Simulation summary

At the PBE+U level, rhombohedral Pb4CrV3O13 in No. 160 shows a lattice parameter along the a axis of 7.274 Å and a c of 17.91 Å.
At the GW (G0W0 from PBE) level, Na2S in P63/mmc shows a calculated band gap of 3.15 eV.